Computed values

Task: estimate the r2SCAN result for a neutral missing Ti atom (v_Ti) (14-fold site) in CrRu₄Ti₃ (P4/mmm) (32-atom cell).
Answer: density of states within about 0.4 eV of the Fermi level 0.557 states/eV per atom, spin polarisation near the Fermi level 47.56 % and largest spin moment on one atom 2.472 μB

Task: estimate the r2SCAN+SOC result for a Cd-for-Al substitution (Cd_Al) (next to 6 Al, 2 Pt and 6 Rh) in Al₆PtRh₅ (C2/m) (1 in 18).
Answer: density of states within about 0.4 eV of the Fermi level 0.319 states/eV per atom

Q: What does r2SCAN give for Au₁₇In₉Pd (I4mm)?
A: The density of states within about 0.4 eV of the Fermi level is 0.312 states/eV per atom.

Q: What does OFR2 give for a neutral Ga antisite on the Ru site (Ga_Ru) (14-fold site) in GaRu₄Zr₃ (R3̄m) (32-atom cell)?
A: The density of states within about 0.4 eV of the Fermi level is 0.350 states/eV per atom.

Q: What does r2SCAN give for S₃SeY₄ (Cmmm)?
A: The density of states within about 0.4 eV of the Fermi level is 0.403 states/eV per atom.

Task: estimate the r2SCAN+SOC result for a neutral missing Y atom (v_Y) (next to 2 Pt and 2 Se) in Pt₂Se₂Y₇ (Imm2) (33-atom cell).
Answer: density of states within about 0.4 eV of the Fermi level 0.749 states/eV per atom

Task: estimate the OFR2 result for a neutral missing S atom (v_S) (site 2 of 2) in La₄PtS₂Se (P2/m) (32-atom cell).
Answer: density of states within about 0.4 eV of the Fermi level 0.788 states/eV per atom

Task: estimate the HSE06 result for a neutral Cu antisite on the Ti site (Cu_Ti) in Al₂Cu₂Pd₂TiZr (P4̄m2) (32-atom cell).
Answer: density of states within about 0.4 eV of the Fermi level 0.354 states/eV per atom

Task: estimate the r2SCAN+SOC result for a Nb-for-Sc substitution (Nb_Sc) in Rh₂ScZr (P4/mmm) (1 in 8).
Answer: density of states within about 0.4 eV of the Fermi level 0.660 states/eV per atom

Q: What does LDA give for BCu₂Pd₆ (Fm3̄m) (remark: doubtful)?
A: The density of states within about 0.4 eV of the Fermi level is 0.659 states/eV per atom.

Task: estimate the r2SCAN result for HfPtSi (P2₁/m).
Answer: density of states within about 0.4 eV of the Fermi level 0.250 states/eV per atom

Task: estimate the HSE06 result for Sc substituting for V in MoVSe2Te2 (P3m1) (1 in 4).
Answer: density of states within about 0.4 eV of the Fermi level 0.261 states/eV per atom, spin polarisation near the Fermi level 15.97 %, net spin moment of the cell 5.186 μB and largest spin moment on one atom 1.707 μB

Task: estimate the HSE06 result for a neutral S vacancy (next to 6 Sc) in Sc2ZrS3 (P63/mmc) (36-atom cell).
Answer: density of states within about 0.4 eV of the Fermi level 0.333 states/eV per atom

Q: What does BLYP give for La6Al7 (R-3m)?
A: The density of states within about 0.4 eV of the Fermi level is 0.735 states/eV per atom.

Q: What does PBEsol give for a neutral C interstitial in Mo5RuAl2 (P-4m2) (32-atom cell)?
A: The density of states within about 0.4 eV of the Fermi level is 0.585 states/eV per atom.

Task: estimate the HSE06 result for a Se-for-As substitution (Se_As) in AsCu₃S₄ (P4̄3m) (1 in 4).
Answer: density of states within about 0.4 eV of the Fermi level 0.172 states/eV per atom

Q: What does HISS give for PdCu4Sb (F-43m)?
A: The density of states within about 0.4 eV of the Fermi level is 0.313 states/eV per atom.

Q: What does HSE06 give for MoN₆Ta₅ (P6̄)?
A: The density of states within about 0.4 eV of the Fermi level is 0.217 states/eV per atom.

Task: estimate the HSE06 result for Ni₃Si₃Y (I4/mmm).
Answer: density of states within about 0.4 eV of the Fermi level 0.274 states/eV per atom

Task: estimate the HSE06 result for As₂Mo₃P₆W (Cm).
Answer: density of states within about 0.4 eV of the Fermi level 0.129 states/eV per atom

Task: estimate the r2SCAN result for La₄O₂PdSe (P2/m).
Answer: density of states within about 0.4 eV of the Fermi level 0.519 states/eV per atom

Task: estimate the PBEsol result for Ca₂CoCu₂O₅ (Cmmm).
Answer: density of states within about 0.4 eV of the Fermi level 0.532 states/eV per atom, spin polarisation near the Fermi level -52.88 % and largest spin moment on one atom 1.771 μB

Q: What does HSEsol give for a neutral Al antisite on the Pt site (Al_Pt) in Al₄Ni₃Pt (I4/mmm) (32-atom cell)?
A: The density of states within about 0.4 eV of the Fermi level is 0.278 states/eV per atom.

Task: estimate the WC result for As substituting for Si (site 1 of 3) in Mg9Si5 (P63/m) (1 in 10).
Answer: density of states within about 0.4 eV of the Fermi level 0.219 states/eV per atom

Task: estimate the r2SCAN+rVV10 result for a Ru-for-Fe substitution (Ru_Fe) in tetragonal iron disilicide (1 in 8).
Answer: density of states within about 0.4 eV of the Fermi level 0.381 states/eV per atom

Q: What does r2SCAN+SOC give for BaRh₆SrZn₄ (P6/mmm)?
A: The density of states within about 0.4 eV of the Fermi level is 0.956 states/eV per atom.

Q: What does HSE03 give for Pt₁₆Sn₁₅Zr (P6̄m2)?
A: The density of states within about 0.4 eV of the Fermi level is 0.309 states/eV per atom.

Q: What does r2SCAN+SOC give for CGe₆Si₅ (Pm)?
A: The density of states within about 0.4 eV of the Fermi level is 0.053 states/eV per atom.

Q: What does TPSS give for Te substituting for I in Cs2TaI6 (Fm-3m) (1 in 24)?
A: The density of states within about 0.4 eV of the Fermi level is 0.674 states/eV per atom.

Task: estimate the r2SCAN+rVV10 result for a Cr-for-Mn substitution (Cr_Mn) in AlMnNb₆ (Pm3̄) (1 in 4).
Answer: density of states within about 0.4 eV of the Fermi level 0.739 states/eV per atom

Task: estimate the PBEsol result for Ca3Rh (Pnma).
Answer: density of states within about 0.4 eV of the Fermi level 0.560 states/eV per atom

Q: What does HSE06 give for CN₄Ti₈ (P4̄m2)?
A: The density of states within about 0.4 eV of the Fermi level is 0.382 states/eV per atom.